Computed values

* LiAlTe2 in I-42d, on the lattice of LiGaTe2: r2SCAN meta-GGA mean NN distance 2.662 Å, ⟨d⟩ from the Al site to its 4 NNs 2.627 Å
* ordered In0.5Ga0.5S, two-dimensional crystal, biaxially strained in plane by +1%: r2SCAN meta-GGA strain energy 1.415 meV/atom, mean normal membrane stress (tension positive) 0.945 N/m
* GeSi7 in P-43m: DFT (PBEsol) theoretical band-gap energy 0.31 eV
* orthorhombic barium chloride: DFT (PBE) theoretical band-gap energy 5.32 eV